DFT results

With DFT-PBEsol, we obtain for rhombohedral YOF (+2.4% biaxial strain in the (0001) plane, other dimensions held) a harmonic mean of the directional hole effective masses of 2.584 m₀ and an average in-plane normal stress (+ tensile, − compressive) of 7.399 GPa.
Calculations on Sr₂LuNbO₆ in P4/mmm with DFT (LDA) (remark: doubtful: the gap is so narrow that the bands may be inverted) yield a harmonic mean of the directional hole effective masses of 0.633 m₀.
With DFT-PBE, we obtain for SnSiO₄ in I4₁md a harmonic mean of the directional hole effective masses of 1.476 m₀.
Calculations on Au₂BiAsO₈ in C2 (+3% uniaxial strain along [100]) with GLLB-SC (remark: doubtful) yield a harmonic mean of the directional hole effective masses of 4.550 m₀.
Calculations on MgPbSn₂O₆ in P4/mmm with DFT-PBEsol (remark: doubtful) yield a harmonic mean of the directional hole effective masses of 1.592 m₀.
With PBE+U, we obtain for MgZn₃O₄ in Pmm2 (-0.8% uniaxial strain along [100]) (remark: doubtful) a harmonic mean of the directional hole effective masses of 0.732 m₀.
Calculations on SiGe in Cm (+4.5% shear strain between [010] and [001]) with DFT-PBEsol (remark: doubtful: the gap is so narrow that the bands may be inverted) yield a harmonic mean of the directional hole effective masses of 0.125 m₀.
With PW91, we obtain for Cs₄BiTaCl₁₂ in R-3m (-1% biaxial strain in the (0001) plane) a harmonic mean of the directional hole effective masses of 3.185 m₀.
Calculations on GeHf₅N₈ in Pm with GLLB-SC (remark: doubtful) yield a harmonic mean of the directional hole effective masses of 2.238 m₀.
With DFT-PBE, we obtain for Sr₃MgNb₂O₉ in P-3m1 (+1% uniaxial strain along [11-20], other dimensions held) (remark: doubtful) a harmonic mean of the directional hole effective masses of 1.291 m₀.
Calculations on monoclinic ZrO₂ in P2₁/c with DFT-PBEsol (remark: doubtful) yield a harmonic mean of the directional hole effective masses of 2.502 m₀.
With DFT-PBE, we obtain for Cu₂InGaO₄ in Pnnm (+2% biaxial strain in the (100) plane, other dimensions held) (remark: doubtful: the gap is so narrow that the bands may be inverted) a harmonic mean of the directional hole effective masses of 3.311 m₀.
With DFT-r2SCAN, we obtain for Cd3SiGe2N6 in C2/m (remark: doubtful) a harmonic mean of the directional hole effective masses of 0.639 m₀.
With LAK, we obtain for a sheet of NbOBrI (+1.5% biaxial strain in its plane) (remark: doubtful) a harmonic mean of the directional hole effective masses of 1.740 m₀.
Calculations on GeSi3O8 in Fmm2 (at 12 GPa) with DFT-PBEsol yield a harmonic mean of the directional hole effective masses of 1.879 m₀.
Calculations on α-Ag₃VO₄ (-1.5% biaxial strain in the (001) plane) with DFT-PBEsol yield a harmonic mean of the directional hole effective masses of 1.087 m₀, an energy relative to the unstrained structure of 1.086 meV per atom and an average in-plane normal stress (+ tensile, − compressive) of -0.845 GPa.